Computed values

asymmetric coincidence boundary in fcc Cu (Σ27, 35.4°, (1 -4 1)∥(-11 -4 5)) with an O interstitial (site 83 of 91, sorted from most to least stable with an ML potential, 1.23 solute atoms nm⁻²) was studied in RPBE (remark: not checked against measurements), where its segregation energy from its most stable site in bulk Cu (negative if bound) equals -0.21 eV.